{"formula": "Si0.4375Ge0.5625/Si0.28125Ge0.59375Sn0.125 grown on Si0.25Ge0.75(110)", "xc": "HSE06+SOC", "remark": "the electron barrier from the first layer into the second missed its lab check", "conduction band offset Ec(second layer) − Ec(first layer) [eV]": -0.012, "valence band offset Ev(first layer) − Ev(second layer) [eV]": -0.361, "calculated Eg(second layer) [eV]": 0.579}
{"formula": "BaRuV2O8", "sg": "C2/m", "xc": "DFT (r2SCAN)", "density of states effective mass for electrons [m_e]": 3.0, "effective density of states for electrons at T = 300 K [cm⁻³]": 1.3e+20, "spacing of the two lowest conduction bands in the spin channel of the CBM [eV]": 0.26, "opposite-spin CB edge relative to the overall CB minimum [eV]": 1.33, "effective hole mass [m_e]": 2.3, "hole density-of-states effective mass [m_e]": 3.8}
{"formula": "monoclinic Ni3Sn4(001) contact to cubic gallium nitride (100)", "xc": "r2SCAN+rVV10 with HSE06 band edges", "remark": "this method failed a lab check: a barrier's change between two metals on one substrate", "electron Schottky barrier [eV]": 1.24, "hole Schottky barrier [eV]": 1.76}
{"formula": "ordered InAs0.5P0.5", "sg": "I-42d", "case": "P on the In site (P_In)", "xc": "DD-RSH-CAM", "ε(+2/+1) − Ev [eV]": 0.76, "Ec − ε(+2/+1) [eV]": 0.21, "ε(+1/0) − Ev [eV]": 0.91, "Ec − ε(+1/0) [eV]": 0.05}
{"formula": "Ir4Mn", "sg": "I4/m", "xc": "DFT (r2SCAN)", "Ir NQCC (absolute value) [MHz]": 74.0, "highest nuclear quadrupole resonance frequency of iridium [MHz]": 38.7}
{"formula": "AuLaTeS", "sg": "Pbcm", "xc": "r2SCAN+rVV10", "Au NQCC (absolute value) [MHz]": 420, "highest nuclear quadrupole resonance frequency of gold [MHz]": 214}
{"formula": "EuI3", "sg": "Cmcm", "xc": "r2SCAN+U", "Curie-Weiss temperature θCW [K]": 57}
{"formula": "AuSr2Te", "sg": "Cmcm", "xc": "r2SCAN+rVV10", "EFG tensor eigenvalue Vzz for Au [×10²¹ V/m²]": 11.1, "gold electric field gradient (EFG) asymmetry parameter": 0.88, "Au NQCC (absolute value) [MHz]": 146, "highest nuclear quadrupole resonance frequency of gold [MHz]": 82.0}
{"formula": "BaPF7", "sg": "P-1", "case": "Cl replacing F (Cl_F), most favourable growth environment for this defect, position 2i, (x, y, z) = (0.28, 0.59, 0.59)", "xc": "r2SCAN with HSE06 band edges", "remark": "further charges may be stable", "formation energy with the Fermi level at midgap [eV]": 0.73}
{"formula": "Co3GaAl2", "sg": "P4/mmm", "xc": "DFT (r2SCAN)", "Curie-Weiss temperature θCW [K]": -286}
{"formula": "IrPaLi2O6", "sg": "R-3", "xc": "DFT (r2SCAN)", "EFG tensor eigenvalue Vzz for Ir [×10²¹ V/m²]": 20.3, "iridium electric field gradient (EFG) asymmetry parameter": 0.13}
{"formula": "Ni2Ca3O6", "sg": "I4/mmm", "xc": "DFT (r2SCAN)", "Curie-Weiss temperature θCW [K]": 165}
{"formula": "In0.5625Al0.4375P0.3125Sb0.6875/GaP0.0625Sb0.9375 grown on GaSb(001)", "xc": "HSE06+SOC", "conduction band offset Ec(second layer) − Ec(first layer) [eV]": -0.200, "calculated Eg(first layer) [eV]": 1.039}
{"formula": "Si3Ge covered by Ti0.9Si0.1O2", "xc": "DFT (r2SCAN)", "remark": "a learned potential made the glass; this method failed its lab check", "dielectric film density [g/cc]": 2.977, "optical permittivity of the dielectric": 4.015}
{"formula": "Fe2TaSc", "sg": "P4/mmm", "xc": "DFT (r2SCAN)", "remark": "The state that began with all its spins parallel has lost its moments, and lies 21 meV per spin above this order in r2SCAN, which is far less than parallel spins do in the model. So its spins don't follow the model, and none of these values can be relied on", "TN [K]": 327, "mean-field transition temperature TMF [K]": 380, "Curie-Weiss temperature θCW [K]": -65, "spin-wave bandwidth [meV]": 264, "spin-wave velocity along the fastest direction [km s⁻¹]": 73, "slowest spin-wave velocity vsw [km s⁻¹]": 54}
{"formula": "GaMnCrC", "sg": "P-6m2", "xc": "r2SCAN+SOC", "magneto-crystalline anisotropy energy density K_MCA [MJ/m³]": 0.15, "MCA energy [meV per magnetic atom]": 0.021}
{"formula": "iridium tetrafluoride", "sg": "Fdd2", "xc": "DFT (r2SCAN)", "magnitude of the Ir spin magnetic moment with spin-orbit coupling [μB]": 0.33, "total spin moment (SOC included) [μB per formula unit]": 0.73}
{"formula": "keutschite (Cu2AgAsS4)", "case": "interstitial S (S_i)", "xc": "hybrid DFT (HSE06)", "ε(+1/0) − Ev [eV]": 0.32, "Ec − ε(+1/0) [eV]": 0.88}
{"formula": "Au4Ag3Pt2", "sg": "C2/m", "xc": "DFT (r2SCAN)", "EFG tensor eigenvalue Vzz for Pt [×10²¹ V/m²]": 2.73, "platinum electric field gradient (EFG) asymmetry parameter": 0.48}
{"formula": "NbCa5N4F2", "sg": "Amm2", "xc": "DFT (r2SCAN)", "magnetic moment [μB/atom]": 0.0}
{"formula": "manganese diselenide", "sg": "R-3m", "xc": "r2SCAN+SOC", "orbital magnetic moment of manganese with spins along [−0.08 −0.04 1] [μB]": 0.029, "orbital magnetic moment of selenium with spins along [−0.08 −0.04 1] [μB]": 0.019, "orbital magnetic moment of manganese with spins along [0.29 1 0] [μB]": 0.026, "orbital magnetic moment of selenium with spins along [0.29 1 0] [μB]": 0.017}
{"formula": "BiTb2O2", "sg": "I4/mmm", "xc": "DFT (r2SCAN)", "daylight transmittance of a 10 nm film [%]": 84}
{"formula": "Mo2LiO4", "sg": "C2/c", "xc": "DFT (r2SCAN)", "Curie-Weiss temperature θCW [K]": -715}
{"formula": "ordered Sr0.75Ca0.25O", "sg": "Cmmm", "case": "N replacing O (N_O), 4h site at (0.26, 0, 0.5), under the most favorable growth conditions for the defect", "xc": "r2SCAN with HSE06 band edges", "formation energy at the VBM for charge state 0 [eV]": 1.10}
{"formula": "AuBiSrTe3", "sg": "P21/m", "xc": "r2SCAN+rVV10", "EFG tensor eigenvalue Vzz for Au [×10²¹ V/m²]": -4.95, "gold electric field gradient (EFG) asymmetry parameter": 0.74, "Au NQCC (absolute value) [MHz]": 65.4, "highest nuclear quadrupole resonance frequency of gold [MHz]": 35.6}
{"formula": "CsCl-type thallium chloride (100) with an orthorhombic germanium monosulfide (001) overlayer", "xc": "r2SCAN+rVV10 with HSE06 band edges", "remark": "this method missed its lab check", "conduction band offset Ec(film) − Ec(substrate) [eV]": -0.10}
{"formula": "GaAu6Sr2", "sg": "Fm-3m", "xc": "DFT (r2SCAN)", "EFG tensor eigenvalue Vzz for Au [×10²¹ V/m²]": -16.6, "gold electric field gradient (EFG) asymmetry parameter": 0.00, "Au NQCC (absolute value) [MHz]": 219, "highest nuclear quadrupole resonance frequency of gold [MHz]": 110}
{"formula": "Zn2NiCa8", "sg": "C2/m", "xc": "DFT (r2SCAN)", "Zn NQCC (absolute value) [MHz]": 4.53, "highest nuclear quadrupole resonance frequency of zinc [MHz]": 1.32}
{"formula": "Ge–Te glass (12 at.% Ge and 88 at.% Te)", "xc": "r2SCAN+rVV10", "remark": "a learned potential made the glass; the Young's modulus and mean coordination missed their lab checks", "mean bond distance [Å]": 2.761}
{"formula": "W4BiO12", "sg": "Fmmm", "xc": "r2SCAN+U", "resistivity–mean free path product along the worst axis [×10⁻¹⁶ Ω m²]": 60.6}
{"formula": "gallium(I) bromide", "sg": "C2/m", "xc": "r2SCAN+rVV10 shifted to the HSE06 gap", "direct contribution to the absorption coefficient at 589 nm [per μm]": 15}
{"formula": "Al2RuFe", "sg": "I4/mmm", "xc": "DFT (r2SCAN)", "volume per atom [A^3/atom]": 13}